Calculated properties

Cu2BaO2 in I4_1/amd, tetragonal, n-type conduction; HSE06 + SOC; thermopower S with 1e+18 carriers/cm³ at 600 K -471 μV K⁻¹; thermopower S with 1e+19 carriers/cm³ at 600 K -277 μV K⁻¹; thermopower S with 1e+20 carriers/cm³ at 600 K -109 μV K⁻¹
Rb2SiF6 in Fm-3m, electrons; r2SCAN + SOC; thermopower S with 1e+18 carriers/cm³ at 600 K -504 μV K⁻¹; thermopower S with 1e+19 carriers/cm³ at 600 K -308 μV K⁻¹; thermopower S with 1e+20 carriers/cm³ at 600 K -131 μV K⁻¹
BaSbO4B in Pnma, orthorhombic, n-type conduction; HSE06 + SOC; thermopower S with 1e+18 carriers/cm³ at 600 K -666 μV K⁻¹; thermopower S with 1e+19 carriers/cm³ at 600 K -469 μV K⁻¹; thermopower S with 1e+20 carriers/cm³ at 600 K -279 μV K⁻¹; thermopower S with 1e+21 carriers/cm³ at 600 K -126 μV K⁻¹
CuNa5O2S in P4/mmm, tetragonal, n-type conduction; r2SCAN + SOC; thermopower S with 1e+18 carriers/cm³ at 600 K -542 μV K⁻¹; thermopower S with 1e+19 carriers/cm³ at 600 K -346 μV K⁻¹; thermopower S with 1e+20 carriers/cm³ at 600 K -174 μV K⁻¹; thermopower S with 1e+21 carriers/cm³ at 600 K -95 μV K⁻¹
InBa2O3F in P4/nmm, tetragonal, positive charge carriers (holes); r2SCAN + SOC; thermopower S with 1e+18 carriers/cm³ at 600 K 617 μV K⁻¹; thermopower S with 1e+19 carriers/cm³ at 600 K 419 μV K⁻¹; thermopower S with 1e+20 carriers/cm³ at 600 K 221 μV K⁻¹; thermopower S with 1e+21 carriers/cm³ at 600 K 54 μV K⁻¹
SnLi2Se3 in Cc, monoclinic, n-type conduction; r2SCAN + SOC; thermopower S with 1e+18 carriers/cm³ at 600 K -494 μV K⁻¹; thermopower S with 1e+19 carriers/cm³ at 600 K -303 μV K⁻¹; thermopower S with 1e+20 carriers/cm³ at 600 K -156 μV K⁻¹; thermopower S with 1e+21 carriers/cm³ at 600 K -78 μV K⁻¹
RhSO4F in P-1, triclinic, n-type conduction; r2SCAN + SOC; thermopower S with 1e+18 carriers/cm³ at 600 K -795 μV K⁻¹; thermopower S with 1e+19 carriers/cm³ at 600 K -596 μV K⁻¹; thermopower S with 1e+20 carriers/cm³ at 600 K -398 μV K⁻¹; thermopower S with 1e+21 carriers/cm³ at 600 K -204 μV K⁻¹
Cs2PSe5 in P-1, triclinic, n-type conduction; HSE06 + SOC; thermopower S with 1e+18 carriers/cm³ at 600 K -639 μV K⁻¹; thermopower S with 1e+19 carriers/cm³ at 600 K -441 μV K⁻¹; thermopower S with 1e+20 carriers/cm³ at 600 K -245 μV K⁻¹; thermopower S with 1e+21 carriers/cm³ at 600 K -59 μV K⁻¹
Ti7ZrBa8O24 in I4mm, tetragonal, n-type conduction; r2SCAN + SOC; thermopower S with 1e+18 carriers/cm³ at 600 K -590 μV K⁻¹; thermopower S with 1e+19 carriers/cm³ at 600 K -391 μV K⁻¹; thermopower S with 1e+20 carriers/cm³ at 600 K -194 μV K⁻¹; thermopower S with 1e+21 carriers/cm³ at 600 K -51 μV K⁻¹
GaInCu2Te4 in I-4, tetragonal, n-type conduction; r2SCAN + SOC (remark: The undoped crystal's own electrons and holes change the coefficient by 10 μV/K or more up to 10¹⁸ per cm³ at 900 K, and the second set's often at heavier doping and lower temperature too. Those values hang on the gap, and on giving electrons and holes the same relaxation time. r2SCAN usually makes a gap too narrow. HSE06 gives these bands a gap of 1.00 eV); thermopower S with 1e+18 carriers/cm³ at 600 K -326 μV K⁻¹; thermopower S with 1e+19 carriers/cm³ at 600 K -204 μV K⁻¹; thermopower S with 1e+20 carriers/cm³ at 600 K -144 μV K⁻¹
SrBaAs6 in Cm, monoclinic, positive charge carriers (holes); r2SCAN + SOC (remark: The undoped crystal's own electrons and holes change the coefficient by 10 μV/K or more up to 10²⁰ per cm³ at 300 K, up to 10²⁰ at 600 K and up to 10²⁰ at 900 K, and the second set's often at heavier doping and lower temperature too. Those values, of which some even have their sign reversed, hang on the overlap, and on giving electrons and holes the same relaxation time. r2SCAN can close a real gap. HSE06 gives these bands a gap of 0.03 eV); thermopower S with 1e+18 carriers/cm³ at 600 K 3 μV K⁻¹; thermopower S with 1e+19 carriers/cm³ at 600 K 6 μV K⁻¹; thermopower S with 1e+20 carriers/cm³ at 600 K 27 μV K⁻¹; thermopower S with 1e+21 carriers/cm³ at 600 K 22 μV K⁻¹
SnWO4 in Pnna, electrons; HSE06 + SOC; thermopower S with 1e+18 carriers/cm³ at 600 K -682 μV K⁻¹; thermopower S with 1e+19 carriers/cm³ at 600 K -484 μV K⁻¹; thermopower S with 1e+20 carriers/cm³ at 600 K -287 μV K⁻¹; thermopower S with 1e+21 carriers/cm³ at 600 K -104 μV K⁻¹
Ga3O7P in R3m, rhombohedral, n-type conduction; r2SCAN + SOC; thermopower S with 1e+18 carriers/cm³ at 600 K -451 μV K⁻¹; thermopower S with 1e+19 carriers/cm³ at 600 K -258 μV K⁻¹; thermopower S with 1e+20 carriers/cm³ at 600 K -96 μV K⁻¹
HfSc2S5 in Cmcm, orthorhombic, n-type conduction; r2SCAN + SOC; thermopower S with 1e+18 carriers/cm³ at 600 K -670 μV K⁻¹; thermopower S with 1e+19 carriers/cm³ at 600 K -473 μV K⁻¹; thermopower S with 1e+20 carriers/cm³ at 600 K -283 μV K⁻¹; thermopower S with 1e+21 carriers/cm³ at 600 K -135 μV K⁻¹
Ag2HgSnTe3S in Cm, holes; r2SCAN + SOC (remark: The undoped crystal's own electrons and holes change the coefficient by 10 μV/K or more up to 10¹⁸ per cm³ at 300 K, up to 10¹⁹ at 600 K and up to 10²⁰ at 900 K, and the second set's often at heavier doping and lower temperature too. Those values, of which some even have their sign reversed, hang on the gap, and on giving electrons and holes the same relaxation time. r2SCAN usually makes a gap too narrow. HSE06 gives these bands a gap of 0.43 eV); thermopower S with 1e+18 carriers/cm³ at 600 K -87 μV K⁻¹; thermopower S with 1e+19 carriers/cm³ at 600 K 175 μV K⁻¹; thermopower S with 1e+20 carriers/cm³ at 600 K 209 μV K⁻¹; thermopower S with 1e+21 carriers/cm³ at 600 K 103 μV K⁻¹
Nb2CuSrO6F in I-4m2, tetragonal, positive charge carriers (holes); r2SCAN + SOC (remark: The undoped crystal's own electrons and holes change the coefficient by 10 μV/K or more up to 10²⁰ per cm³ at 300 K, up to 10²¹ at 600 K and up to 10²¹ at 900 K, and the second set's often at heavier doping and lower temperature too. Those values, of which some even have their sign reversed, hang on the gap, and on giving electrons and holes the same relaxation time. r2SCAN usually makes a gap too narrow. HSE06 gives these bands a gap of 1.28 eV; The holes are so heavy that they may hop rather than move in bands, which the calculation assumes); thermopower S with 1e+18 carriers/cm³ at 600 K -200 μV K⁻¹; thermopower S with 1e+19 carriers/cm³ at 600 K -201 μV K⁻¹; thermopower S with 1e+20 carriers/cm³ at 600 K -188 μV K⁻¹; thermopower S with 1e+21 carriers/cm³ at 600 K 115 μV K⁻¹
Ag2SO3 in P21/c, holes; r2SCAN + SOC; thermopower S with 1e+18 carriers/cm³ at 600 K 716 μV K⁻¹; thermopower S with 1e+19 carriers/cm³ at 600 K 518 μV K⁻¹; thermopower S with 1e+20 carriers/cm³ at 600 K 321 μV K⁻¹; thermopower S with 1e+21 carriers/cm³ at 600 K 139 μV K⁻¹
Rb2TeSe4 in C2/m, monoclinic, positive charge carriers (holes); HSE06 + SOC; thermopower S with 1e+18 carriers/cm³ at 600 K 709 μV K⁻¹; thermopower S with 1e+19 carriers/cm³ at 600 K 511 μV K⁻¹; thermopower S with 1e+20 carriers/cm³ at 600 K 315 μV K⁻¹; thermopower S with 1e+21 carriers/cm³ at 600 K 132 μV K⁻¹
Mg3In2Se6 in R3, electrons; r2SCAN + SOC; thermopower S with 1e+18 carriers/cm³ at 600 K -385 μV K⁻¹; thermopower S with 1e+19 carriers/cm³ at 600 K -198 μV K⁻¹; thermopower S with 1e+20 carriers/cm³ at 600 K -66 μV K⁻¹
IrSbS in Pca2_1, orthorhombic, n-type conduction; r2SCAN + SOC; thermopower S with 1e+18 carriers/cm³ at 600 K -535 μV K⁻¹; thermopower S with 1e+19 carriers/cm³ at 600 K -339 μV K⁻¹; thermopower S with 1e+20 carriers/cm³ at 600 K -159 μV K⁻¹; thermopower S with 1e+21 carriers/cm³ at 600 K -81 μV K⁻¹
GaCdCuS3 in Cm, monoclinic, n-type conduction; HSE06 + SOC; thermopower S with 1e+18 carriers/cm³ at 600 K -366 μV K⁻¹; thermopower S with 1e+19 carriers/cm³ at 600 K -181 μV K⁻¹; thermopower S with 1e+20 carriers/cm³ at 600 K -58 μV K⁻¹
LaSr2SbO6 in P2_1/c, monoclinic, n-type conduction; r2SCAN + SOC; thermopower S with 1e+18 carriers/cm³ at 600 K -595 μV K⁻¹; thermopower S with 1e+19 carriers/cm³ at 600 K -400 μV K⁻¹; thermopower S with 1e+20 carriers/cm³ at 600 K -224 μV K⁻¹; thermopower S with 1e+21 carriers/cm³ at 600 K -99 μV K⁻¹
SnAg2BaSe3S in P1, triclinic, n-type conduction; HSE06 + SOC; thermopower S with 1e+18 carriers/cm³ at 600 K -424 μV K⁻¹; thermopower S with 1e+19 carriers/cm³ at 600 K -233 μV K⁻¹; thermopower S with 1e+20 carriers/cm³ at 600 K -91 μV K⁻¹
Bi2Sr2O7 in Imma, orthorhombic, n-type conduction; HSE06 + SOC; thermopower S with 1e+18 carriers/cm³ at 600 K -433 μV K⁻¹; thermopower S with 1e+19 carriers/cm³ at 600 K -241 μV K⁻¹; thermopower S with 1e+20 carriers/cm³ at 600 K -86 μV K⁻¹